Be2Zn2SeTe3 [Cm, monoclinic] was studied in PET-MAD-S 1.6 (machine-learned potential) (remark: without LO-TO splitting), where its highest Γ-point phonon frequency equals 484 cm^-1.